Computed values

Calculations on SnPbCl4 [No. 2] with TM (remark: doubtful: it includes the strain energy of another functional's geometry) yield an energy of mixing from PbCl2 and SnCl2 in the P21/m structure of 3.253 meV/atom.